Computed values

We ran PET-OMat-S (machine-learned potential) on neutral Sc on the Zn site in tetragonal NbSc₂Zn (space group P4/mmm) (vs. pure elements, 32 atoms/cell) and found that its formation energy E_f is 1.7 eV.
When a neutral Cu vacancy in cubic CuRh₂Zr (space group Fm3̄m) (vs. pure elements, 32 atoms/cell) is calculated with SOGGA, the formation energy E_f is 1.8 eV.
When neutral S on the Se site (site 2 of 2) in a sheet of S₂Se₄Zr₃ (vs. pure elements, 27 atoms/cell) is calculated with MACE-MPA-0 (machine-learned potential), the formation energy E_f is -0.3 eV.
We ran BEEF-vdW on a neutral Ac vacancy in LiAcSbH (space group P3m1) (32-atom cell, from the pure elements) and found that its formation energy E_f is 6.3 eV.
When a neutral native Ti interstitial in hexagonal Co₃Ti₅ (space group P6₃/mcm) (Co-rich case, periodic cell with 32 atoms) is calculated with r²SCAN+rVV10, the formation energy E_f is 1.8 eV.
We ran r²SCAN+SOC on a neutral C vacancy in ScTi2InC (space group P4/mmm) (30-atom cell, from the pure elements) (remark: doubtful: it includes the strain energy of another functional's geometry) and found that its formation energy E_f is 3.1 eV.
We ran DFT (LDA) on a neutral P vacancy (site 2 of 3) in GaAl5P6 (space group P-4m2) (48-atom cell, from the pure elements) (remark: doubtful: it includes the strain energy of another functional's geometry) and found that its formation energy E_f is 4.3 eV.
When a neutral Zr vacancy in rhombohedral Hf₃N₈NbZr₃ (space group R3̄m) (vs. pure elements, 30 atoms/cell) is calculated with DFT (r2SCAN), the formation energy E_f is 3.2 eV.
We ran DFT (r2SCAN) on a neutral O vacancy (5-fold site) in Sr2PbO4-type Cd₂O₄Sn (vs. pure elements, 28 atoms/cell) and found that its formation energy E_f is 3.9 eV.
When neutral Al on the Ag site (site 3 of 3) in tetragonal Ag₄AlIn₃Sr₂ (space group P4̄m2) (vs. pure elements, 30 atoms/cell) is calculated with r²SCAN+SOC (remark: doubtful: it includes the strain energy of another functional's geometry), the formation energy E_f is 0.0 eV.
When a neutral La vacancy in orthorhombic IrLa₂Pt₃Sn₄ (space group C222) (vs. pure elements, 30 atoms/cell) is calculated with vdW-DF-cx (remark: doubtful: it includes the strain energy of another functional's geometry), the formation energy E_f is 4.4 eV.
When neutral Sn on the Ta site in trigonal SSe₃SnTa (space group P3m1) (vs. pure elements, 24 atoms/cell) is calculated with r²SCAN+rVV10 (remark: doubtful: it includes the strain energy of another functional's geometry), the formation energy E_f is 1.4 eV.
When a neutral interstitial F atom in orthorhombic GaIn₂N₅Sc₂ (space group Immm) (vs. pure elements, 30 atoms/cell) is calculated with DFT-PBEsol, the formation energy E_f is -0.9 eV.
When a neutral O vacancy (site 2 of 3) in monoclinic MgO₆Y₂Zr (space group P2₁/c) (vs. pure elements, 40 atoms/cell) is calculated with DFT (LDA) (remark: doubtful: it includes the strain energy of another functional's geometry), the formation energy E_f is 7.0 eV.
When a neutral Ir vacancy in cubic BaIrP (space group P2₁3) (vs. pure elements, 48 atoms/cell) is calculated with hybrid DFT (HSE06) (remark: doubtful: it includes the strain energy of another functional's geometry), the formation energy E_f is 1.5 eV.
We ran mBEEF on a neutral Te vacancy (site 1 of 3) in Sn4BiTe5 (space group R-3m) (30-atom cell, from the pure elements) (remark: doubtful: it includes the strain energy of another functional's geometry) and found that its formation energy E_f is 1.2 eV.
When a neutral Ge vacancy in spinel Ge₂N₄Sn (vs. pure elements, 28 atoms/cell) is calculated with r²SCAN+D3(BJ), the formation energy E_f is 8.1 eV.
When a neutral Pt vacancy (next to 12 Pt) in cubic IrPt₇ (space group Fm3̄m) (Pt-rich case, periodic cell with 32 atoms) is calculated with OFR2 (remark: doubtful: it includes the strain energy of another functional's geometry), the formation energy E_f is 0.6 eV.
We ran MACE-MPA-0 (machine-learned potential) on neutral Y on the Pt site in tetragonal CuPt₂Y (space group P4/mmm) (vs. pure elements, 32 atoms/cell) and found that its formation energy E_f is 1.9 eV.
We ran DFT (r2SCAN) on neutral Ga on the Sc site in trigonal Ga₂LaNi₂Sc (space group P3̄m1) (vs. pure elements, 24 atoms/cell) and found that its formation energy E_f is 1.0 eV.
We ran r²SCAN+D3(BJ)-ATM on a neutral Nb vacancy in orthorhombic NbTaW₆ (space group Cmmm) (vs. pure elements, 32 atoms/cell) and found that its formation energy E_f is 4.9 eV.
When a neutral H vacancy (site 1 of 4) in monoclinic Cs₂H₅N (space group Cm) (vs. pure elements, 32 atoms/cell) is calculated with hybrid DFT (HSE06), the formation energy E_f is 0.8 eV.
We ran DFT-PBEsol on a neutral Ga vacancy in rhombohedral AgGaTe₂ (space group R3m) (vs. pure elements, 28 atoms/cell) and found that its formation energy E_f is 0.8 eV.
We ran r²SCAN+SOC on a neutral C vacancy in rhombohedral CHfSZr (space group R3m) (vs. pure elements, 28 atoms/cell) (remark: doubtful: it includes the strain energy of another functional's geometry) and found that its formation energy E_f is 3.7 eV.